First-principles data

[PBEsol + Landauer transport] Σ51 (551)[1-10] symmetric tilt grain boundary in fcc Cu (remark: the same calculation in r2SCAN missed its lab check): Sharvin-corrected specific resistance = 0.122 fΩ m², electron reflection coefficient R (mean) = 12.5 %, specific Landauer conductance (per unit area) = 1.022 ×10¹⁵ S/m²
[LAK + Landauer transport] (105)[010] symmetric tilt GB in C11b-structure WSi2 (remark: the same calculation in r2SCAN missed its lab check on pure metals' clean boundaries; sensitive to the cell, as the crystal has few channels): Sharvin-corrected specific resistance = 8.31 fΩ m², electron reflection coefficient R (mean) = 54.6 %, specific Landauer conductance (per unit area) = 0.06570 ×10¹⁵ S/m²
[PBEsol with spin–orbit coupling + Landauer transport] (21-32) twin boundary in hexagonal close-packed osmium (remark: the same calculation in r2SCAN missed its lab check): Sharvin-corrected specific resistance = 1.08 fΩ m², electron reflection coefficient R (mean) = 57.3 %, specific Landauer conductance (per unit area) = 0.5318 ×10¹⁵ S/m²
[PBEsol with spin–orbit coupling + Landauer transport] bcc Mo(110) / P63/mmc Al3Ir(11-20) junction, bottom-up, matched 9:1 in-plane cells, ≤ 2.8% lattice strain, aligned close-packed directions (remark: the same calculation in r2SCAN missed its lab check on sharp joins of pure metals; an idealized interface): Sharvin-corrected specific resistance = 4.99 fΩ m², electron reflection coefficient R (mean), bottom Mo side incidence = 88.6 %, mean electron reflection probability, upper Al3Ir side = 53.5 %, specific Landauer conductance (per unit area) = 0.1422 ×10¹⁵ S/m²
[LAK + Landauer transport] bcc Mo(110)/bcc Mo(110) contact with a bcc Ta(110) interlayer 4 atomic planes thick, listed bottom to top, strain ≤ 3.1%, close-packed rows parallel (remark: the same calculation in r2SCAN missed its lab check on sharp joins of pure metals; an idealized interface): Sharvin-corrected specific resistance = 0.801 fΩ m², electron reflection coefficient R (mean) = 46.4 %, specific Landauer conductance (per unit area) = 0.5794 ×10¹⁵ S/m²
[PBEsol with spin–orbit coupling + Landauer transport] bcc W(110)/melt-quenched W2N/bcc W(110) junction with a W2N thickness of about 10 Å, minimum-energy sample out of 3 small ones, bottom layer first, close-packed directions ∥ (remark: the same calculation in r2SCAN missed its lab check on sharp joins of pure metals; a learned potential made the glass; the film has reacted with the leads): Sharvin-corrected specific resistance = 4.15 fΩ m², electron reflection coefficient R (mean) = 75.5 %, specific Landauer conductance (per unit area) = 0.1818 ×10¹⁵ S/m²
[r2SCAN + Landauer transport] the bcc W(001) / 8.3 C atoms per nm² / bcc W(001) junction, listed from the bottom up, close-packed rows parallel (remark: this method missed its lab check on sharp joins of pure metals; an idealized interface; it has moments that may be an artifact): Sharvin-corrected specific resistance = 1.41 fΩ m², electron reflection coefficient R (mean) = 55.5 %, specific Landauer conductance (per unit area) = 0.3938 ×10¹⁵ S/m²
[PBEsol + Landauer transport] 3.5 O atoms/nm² at the interface between MnP-type NiSi(010) and MnP-type NiSi(010), lower layer first, close-packed rows parallel (remark: the same calculation in r2SCAN missed its lab check on sharp joins of pure metals; an idealized interface; a lower structure may exist): Sharvin-corrected specific resistance = 1.26 fΩ m², electron reflection coefficient R (mean) = 41.8 %, specific Landauer conductance (per unit area) = 0.3316 ×10¹⁵ S/m²
[LAK + Landauer transport] (20-23) TB in MoP (WC structure) (remark: the same calculation in r2SCAN missed its lab check on pure metals' clean boundaries): Sharvin-corrected specific resistance = 2.16 fΩ m², electron reflection coefficient R (mean) = 60.0 %, specific Landauer conductance (per unit area) = 0.2783 ×10¹⁵ S/m²
[LAK + Landauer transport] fcc Ir(111) / 1 atomic plane of rock-salt TiN(001) / fcc Ir(111) junction, bottom-to-top order, 16:11:16 commensurate interface supercell (surface cells per layer), max. strain 2.4%, layer-to-layer twist of close-packed rows 4°, then 4°, top and bottom electrodes aligned (remark: the same calculation in r2SCAN missed its lab check on sharp joins of pure metals; an idealized interface): Sharvin-corrected specific resistance = 1.45 fΩ m², electron reflection coefficient R (mean) = 73.1 %, specific Landauer conductance (per unit area) = 0.5043 ×10¹⁵ S/m²
[LAK + Landauer transport] ~[0.67 -0.67 0.5] fault (initially a 1/2[1 -1 1](1 1 0) APB) in IrAl (CsCl structure) (remark: the same calculation in r2SCAN missed its lab check on pure metals' clean boundaries; it slid to another displacement vector as it relaxed): Sharvin-corrected specific resistance = 11.1 fΩ m², electron reflection coefficient R (mean) = 75.7 %, specific Landauer conductance (per unit area) = 0.06822 ×10¹⁵ S/m²
[LAK + Landauer transport] FCC Rh (111)/C40 TaSi2 (0001) heterostructure, bottom-up, matched 3:1 in-plane cells, ≤ 1.3% lattice strain, aligned close-packed directions (remark: the same calculation in r2SCAN missed its lab check on sharp joins of pure metals; an idealized interface): Sharvin-corrected specific resistance = 2.38 fΩ m², electron reflection coefficient R (mean), bottom Rh side incidence = 88.9 %, mean electron reflection probability, upper TaSi2 side = 27.9 %, specific Landauer conductance (per unit area) = 0.2453 ×10¹⁵ S/m²